Simulation summary

Intact adsorbed TaCl5 on structurally distorted (100)-oriented cubic TaN with a bare surface (adsorbate coverage of 0.65 per nm²) was studied in r2SCAN on r2SCAN+rVV10 geometries (remark: the thin slab distorts; the surface is metastable, as it has a lower form), where its adsorbate-modified work function equals 4.62 eV.
the decomposition of CH3CH2I* to C2H5* + I* over Ir(111) in the presence of coadsorbed cyclopentadienyl (Cp) at 1.9 nm⁻² (surface cell area 1.61 nm²) was studied in RPBE//rev-vdW-DF2 (remark: the layer has a lower arrangement that the search missed; any barrier to entering the layer is left out; further bonds break past the saddle), where its transition-state energy relative to the gas-phase reactant equals 0.64 eV.
Within PBEsol, the band of the Mo-C stretch of C bonded to three Mo and O (one mode per cell) at the reacting site after the step CoCp(CO)2 → Co(C5H5)(CO)* + CO* on bare Mo(110) (1.1 nm² cell) (remark: the product may have lower forms) is found to have a mean bond distance of the stretching bonds of 2.166 Å.
Within ωB97M-V//ωB97X-D3(BJ), the gas-phase reaction Hf(MeCp)2(CH3)2 + HOSiH2OSiH2OH → Hf(OSiH2OSiH2OH)(MeCp)2(CH3) + CH4 (path: direct proton transfer from the second OH; second reactant: a molecular model of a pair of neighbouring silanols; surface modeled: silica) is found to have an Eckart transmission coefficient for the highest-energy transition state at 100 °C of 1.1, an Eckart transmission coefficient for the highest-energy transition state at 200 °C of 1, an Eckart transmission coefficient for the highest-energy transition state at 300 °C of 1 and an Eckart transmission coefficient for the highest-energy transition state at 400 °C of 1.
Within ωB97M-V//ωB97X-D3(BJ), the product complex for the gas-phase abstraction reaction IrH(CO)4 + O → Ir(CO)4 + OH (2S+1 = 3) (remark: not checked against measurements; strong spin-orbit coupling is left out) is found to have a 298 K enthalpy referenced to the isolated reactants of -128.2 kJ mol⁻¹.
An In atom (neighbours O at 2.05, 2.10, 2.18, 2.25 and 2.30 Å; nearest metal Ga at 3.29 Å; 3.49 Å from the defect) at an O vacancy (charge +2; the missing O was bonded to 3 Ga; nearest metals Ga at 2.2 Å, Ga at 2.2 Å, Ga at 2.8 Å, Ga at 2.9 Å and Ga at 3.5 Å) in indium gallium oxide (amorphous, 1 In per 1 Ga) was studied in r²SCAN (remark: not checked against measurements; a learned potential made the glass; without the cell's charged background, about 0.2 eV higher per unit of positive charge; with the core hole its sign may differ), where its initial-state chemical shift of the In 1s binding energy from its mean in the defect-free film equals 0.51 eV and its In 1s binding energy shift in the initial-state approximation, relative to the same atom without the defect equals 0.35 eV.
S replacing O paired with In replacing Hf in monoclinic hafnia (P21/c, no. 14) (charge 0, spin 1/2, on the O site with 3 Hf at a mean 2.08 Å, about C1 symmetry, nucleus: O with 3 Hf at 2.08 to 2.14 Å, 2.99 Å from the atom with the most spin) was studied in r2SCAN on HSE06 geometries (remark: this charge is never the stable one), where its ¹⁷O NQCC equals 1.65 MHz and its N↑ − N↓ in the atom's Voronoi cell equals 0.030 electrons.
Within rev-vdW-DF2, the reaction NiCp2* → Ni(Cp)* + (Cp)* on Ni/Si-terminated NiSi(111) precovered with 2.6 H per nm² (1.54 nm² cell) (remark: this method missed its lab check on clean surfaces' barriers; any barrier to entering the layer is left out; DFT didn't follow the whole path) is found to have a transition-state energy relative to the gas-phase reactant of 0.00 eV.
An ordered alloy with Cu on 1 of 16 W sites in W (Im-3m) (neutral W15Cu cell of symmetry Pm-3m, in tension along [100], other stresses relaxed) was studied in PBEsol, where its tensile stress (true) at 15% extension equals 22.5 GPa.
Ge-site P impurity at the 90-degree Shockley partial dislocation in germanium (Fd-3m, no. 227) (Burgers vector 1/6⟨112⟩, line along ⟨110⟩, glide plane (111), core structure: glide set, with the single-period reconstruction, one defect per 16.1 Å of line) was studied in HSE06 on r2SCAN geometries (remark: the same calculation in r2SCAN missed its lab check in Si; an electronic state is unsure), where its dislocation binding energy with the Fermi level at the middle of the band gap, positive if attractive, defect charge +1 in the bulk and -1 at the dislocation core equals 0.44 eV and its defect–dislocation binding energy for q = +1, positive for attraction equals 0.40 eV.
One impact of a neutral 15 eV Ar atom on F- and NH-containing amorphous Si3N4 after atomic rearrangement (vertical incidence, aimed 0.1 Å from the highest Si, line passing 0.69 Å from an F at z = +0.6 Å and 0.10 Å from an Si at z = −0.8 Å (z up from the top), slab 0 K) was studied in r2SCAN molecular dynamics (remark: not checked against measurements; one trajectory, not a mean; a learned potential made the glass), where its kinetic energy of the reflected argon atom equals 1.95 eV, its percentage of initial kinetic energy retained by the reflected argon equals 13.0 %, its polar exit angle θf of scattered Ar, measured from the normal equals 48 ° and its change in flight direction of the Ar projectile on reflection equals 132 °.
An O atom (bonded to 2 In and 1 Zn; 1.80 Å from the defect) at an O vacancy with one H 4.2 Å away (charge +1; as H on metal; the missing O was bonded to 3 In and 1 Zn; the metals nearest to the vacant site are In at 2.0 Å, In at 2.3 Å, In at 2.5 Å, Zn at 2.6 Å and Zn at 2.6 Å) in indium zinc oxide (amorphous, 1 In per 1 Zn) was studied in LAK on r2SCAN geometries (remark: such values missed their lab check; a learned potential made the glass), where its C_Q (e²qQ/h) of ¹⁷O equals 3.87 MHz.
Within HSE06, C on O's site next to Ca on Zr's site in monoclinic ZrO2 (P21/c) (charge -1, spin 1/2, on the O site with 3 Zr at a mean 2.09 Å, about C1 symmetry, nucleus: Zr with 6 O at 2.05 to 2.31 Å and 1 C at 2.25 Å, 2.25 Å from the atom with the most spin) (remark: the isotropic part is numerically unsure by about 3 MHz; the isotropic part lacks core polarization) is found to have an isotropic component of the ⁹¹Zr hyperfine tensor of 11.2 MHz.
Within PBEsol on rescaled r2SCAN geometries, one chlorine atom introduced into the amorphous Ru80P20 structure (one cell, lowest-energy site, Ru neighbor distances 2.30, 2.30, 2.37, 2.37, 2.59, 2.93 Å, no zero-point correction) (remark: not checked against measurements; a learned potential made the glass) is found to have an energy change per atom on dissolving from Cl2 gas into the most stable site of 1.74 eV.
The reaction O-H* + O-SnBr3* → (O)2SnBr2* + HBr (later ligand exchange; following O-H* + SnBr4 → O-SnBr3* + HBr; the grafted Sn is bonded to one O and one OH of the surface) on hydroxylated rutile SnO2(110) with 4.7 terminal OH and 4.7 μ-OH per nm² (1.29 nm² surface cell) was studied in transition-state theory on RPBE//r2SCAN+rVV10 (remark: r2SCAN+rVV10 missed its lab check on barriers; sensitive to the slab's thickness), where its log10(k/s⁻¹) at 100 °C equals 0.1, its log10(k/s⁻¹) at 200 °C equals 2.9, its log10(k/s⁻¹) at 300 °C equals 4.8 and its log10(k/s⁻¹) at 400 °C equals 6.1.
Within r2SCAN molecular dynamics, one impact of a neutral 50 eV Ar atom on p(2×2) buckled-dimer model of the bare Si0.5Ge0.5(100) surface (incident at 55° from the normal, on a line that passes 0.66 Å from Si 3.0 Å below the top and 1.91 Å from Si 1.8 Å below the top, slab at 0 K, depths below the host's highest atom, negative above it) (remark: one trajectory, not a mean) is found to have a ΔE_pot(t = 26.1 fs) of 2.24 eV, a ΔE_pot(t = 30.3 fs) of 2.16 eV, a ΔE_pot(t = 48.3 fs) of 17.23 eV, a ΔE_pot(t = 66.1 fs) of 9.94 eV, a ΔE_pot(t = 116.9 fs) of 19.86 eV and a ΔE_pot(t = 176.5 fs) of 24.06 eV.
Mg replacing Si in 4H-silicon carbide (P63mc, no. 186) (4H polytype, charge +1, C3v symmetry, local vibrational mode: the 3rd highest of 3, mostly of atoms other than the defect's Mg, in a phonon gap) was studied in HSE06 at r2SCAN's lattice (remark: its lab check passed, but had no case like this), where its harmonic frequency ω equals 645 1/cm.
Within harmonic transition-state theory on optB88-vdW//rev-vdW-DF2, CH3CH(CH3)OH* dissociation to CH3CH(CH3)O* + H* on CH3/Ru(0001) with 5.9 CH3 species/nm² (surface cell area 1.02 nm²) (remark: the same calculation in rev-vdW-DF2 missed its lab check on clean surfaces' barriers; may be too fast, as any rise to the separated fragments isn't counted) is found to have a decadic logarithm of the forward rate coefficient in s⁻¹ at 200 °C of 8.5, a decadic logarithm of the forward rate coefficient in s⁻¹ at 300 °C of 9.2 and a decadic logarithm of the forward rate coefficient in s⁻¹ at 400 °C of 9.7.
interstitial H near the interfaces of the HfO2/SiO2 stack on Si(001) (0.5 Å inside a-SiO2, from interface 4, the lower Si(001)/a-SiO2 interface, bonded to 1 O in the +1 charge state and to 1 Si in the -1 state) was studied in r²SCAN (remark: one site in one model; one charge is only metastable; its rebonding leaves an atom further out short of a bond; its depth differs with its charge; the same calculation in HSE06 missed its lab check), where its energy of the 0/-1 charge transition level above the valence-band maximum of silicon equals -0.39 eV.
Within r²SCAN, Ti replacing Mg paired with N replacing O in magnesium oxide (most stable geometry for each charge state) (remark: the supercell may bias an open shell's anisotropy; not checked against measurements) is found to have a lowest principal value of the force dipole tensor at defect charge q = 0 (positive when it dilates the crystal) of 2.9 eV, an intermediate eigenvalue of the elastic dipole tensor in charge state 0 (positive for lattice expansion) of 4.9 eV and a highest principal component of the elastic dipole tensor, P_max (charge state 0, positive for expansion of the host) of 4.9 eV.
a Ge vacancy near the SiO2/Si0.75Ge0.25(001) interface (Si0.75Ge0.25 strained to Si) (d = 4.7 Å into Si0.75Ge0.25, interface 2, 1 Ge + 3 Si neighbours bonded to the site, EF at VBM of Si0.75Ge0.25, Ge reference) was studied in HSE06 (remark: one site in one model; not checked against measurements), where its formation energy (q = +2) equals 4.12 eV, its formation energy (q = +1) equals 3.72 eV and its formation energy (q = -2) equals 4.73 eV.
Within r2SCAN+rVV10, Bi/TiC(100) (single adatom, bare surface) is found to have a nearest C neighbor distance in the transition-state geometry of the most favorable hop of 2.27 Å, a perpendicular height at the transition state for the most favourable hop, referenced to the clean surface's highest atom of 2.14 Å, a q_Bader at the saddle point of the easiest hop of 0.10 e and an adatom local spin magnetic moment, magnitude, by Hirshfeld analysis at the saddle of the minimum-barrier hop of 0.00 μ_B.
Within optB86b-vdW on r2SCAN geometries, Fe diffusion by exchange with a vacancy in osmium (P63/mmc, no. 194) (replacing osmium, with an osmium-site vacancy as its partner) (remark: not checked against measurements) is found to have a migration energy in the (001) plane of 2.69 eV, an upper limit on the migration energy for diffusion in all three dimensions of 2.77 eV, a highest saddle-point energy for solute jumps, relative to the most stable solute–vacancy pair of 1.70 eV and a solute–vacancy binding energy (positive = attractive) of -0.04 eV.
Within rev-vdW-DF2//r2SCAN+rVV10, the ligand transfer F* + NbCl5 → Cl* + NbFCl4, which hands Cl to a top Al atom (originally bonded to 5 F) on five-coordinate site of α-AlF3(01-12) (1.92 nm² surface cell) (remark: not checked against measurements) is found to have a most strongly bound state energy found, relative to the isolated reactants of -1.70 eV.
An H atom (of a hydroxyl; nearest O at 0.996 and 1.58 Å; its O has Zn at 2.00 Å (which has 5 O), Zn at 2.03 Å (4 O), Zn at 2.04 Å (3 O)) at interstitial H (charge -1; as a hydroxyl; nearest metals Zn at 2.2 Å, Ga at 2.5 Å, Zn at 2.5 Å, Zn at 2.7 Å and Ga at 3.0 Å) in gallium zinc oxide (amorphous, 1 Ga per 1 Zn) was studied in HSE06 on r2SCAN geometries (remark: such values missed their lab check, which had only other elements; a learned potential made the glass; metals trap two of the electrons), where its ²H quadrupole coupling C_Q (eQV_zz/h) equals 0.203 MHz and its quadrupolar asymmetry equals 0.10.
Within r2SCAN+rVV10//rev-vdW-DF2, surface AlH(CH3)2 splitting into AlH(CH3) and CH3, all adsorbed, on Al/Ir-terminated IrAl(110) precovered with 2.9 PF3 per nm² (surface cell area 1.02 nm²) (remark: the same calculation in rev-vdW-DF2 missed its lab check on clean surfaces' barriers; the layer rearranges into a higher form than its reference, and a lower one may exist) is found to have a transition-state energy relative to the gas-phase reactant of -2.73 eV.
the reaction Ti(cyclo[CCHCHCHCH])* → Ti* + cyclo[CCHCHCHCH]* on Si/Ti-terminated C54-TiSi2(131) (axes a < b < c) was studied in r2SCAN+rVV10//rev-vdW-DF2 (remark: this method puts whole depositions too far uphill), where its energy of reaction with all species adsorbed separately equals 0.49 eV.
the As_Al defect near the Al2O3/In0.5Ga0.5As(001) interface with cation termination (3.2 Å into the amorphous Al2O3 from interface 1, the upper cation-terminated (001) face of In0.5Ga0.5As against Al2O3, at a site bonded to 4 O, Fermi level at the VBM of In0.5Ga0.5As, against grey As and fcc Al) was studied in r²SCAN (remark: one site in one model; not converged with the cell's size; not checked against measurements), where its formation energy (q = 0) equals 5.81 eV.
the association complex formed by SiF2(CH3)2 and Al(CH3)3 in the gas phase before they exchange ligands to yield SiF(CH3)3 and Al(CH3)2F (singlet state) was studied in ωB97X-D3(BJ), where its Si-F bond length (bond that breaks during the reaction) equals 1.65 Å, its Mayer bond order of the Si–F bond broken in the reaction equals 0.89, its Al-C bond length (bond that breaks during the reaction) equals 1.97 Å, its Mayer bond order of the Al–C bond broken in the reaction equals 1.02, its r(Si–C) for the bond made in the reaction equals 3.66 Å and its Si–C Mayer BO (bond made in the reaction) equals 0.00.
The ligand transfer F* + SiBr4 → Br* + SiFBr3, which hands Br to a top In atom (originally bonded to 6 F) on InF3(01-12) surface (1.17 nm² surface cell) was studied in transition-state theory on ωB97M-V//r2SCAN+rVV10 (remark: r2SCAN+rVV10 missed its lab check on barriers), where its log10 of the pseudo-first-order rate constant in s⁻¹ per free site, from the gas at 1 Torr and 150 °C equals 2.3, its log10 of the pseudo-first-order rate constant in s⁻¹ per free site, from the gas at 1 Torr and 250 °C equals 1.9, its log10 of the pseudo-first-order rate constant in s⁻¹ per free site, from the gas at 1 Torr and 350 °C equals 1.8, its log10 of the kinetic constant in s⁻¹ for the adsorbed molecule passing over the barrier at 150 °C equals 9.1, its log10 of the kinetic constant in s⁻¹ for the adsorbed molecule passing over the barrier at 250 °C equals 9.7 and its log10 of the kinetic constant in s⁻¹ for the adsorbed molecule passing over the barrier at 350 °C equals 10.1.
Within LC-ωPBE-D3(BJ)/SMD//B3LYP-D4, the aqueous cleavage of the Si-C bond of SiF3-CH3 (a cluster model of a low-k organosilicate) by water (1 further explicit water, in pure water, associative path) (remark: this method missed its lab check) is found to have a ΔG‡(25 °C, largest rise from reactants or any earlier minimum) of 160.8 kJ mol⁻¹ and a log10 of the per-bond transition state theory rate in s⁻¹ at 25 °C in pure H2O of -15.4.
Within TASK, interstitial C near the interface of amorphous Al2O3 on amorphous InGaZn4O7 (0.1 Å into the amorphous Al2O3 from interface 2, bonded to 2 O + 1 Zn at charge +3, bonded to 1 Ga + 1 O + 1 Zn at charge 0) (remark: one site in one model; one charge is only metastable; the glass itself may hold the carrier; includes a wider rearrangement of the stack; the defect moves or rebonds away from this site; the same calculation in HSE06 missed its lab check) is found to have a defect level (+3/+2) above EV of a-InGaZn4O7 of -0.17 eV.